Compound, Symmetry, Case, Theory, Remark, O 1s binding energy shift with respect to the corresponding site in the pristine bulk [eV], O 1s core-level binding energy shift relative to the average over O sites in the perfect crystal [eV], "Initial-state component of the oxygen 1s XPS chemical shift, referenced to the same crystallographic site in the defect-free host [eV]", Final-state contribution to the O 1s core-level shift relative to the same site in the perfect crystal [eV]
monoclinic HfO2, P21/c, "Ca on Hf's site next to Sn on Hf's site, charge -2, atom: O with 1 Sn at 1.97 Å, 1 Hf at 2.04 Å and 1 Ca at 2.23 Å, 2.0 Å from the defect", r²SCAN ΔSCF, such values missed their lab check, -0.86, -1.11, -0.85, -0.01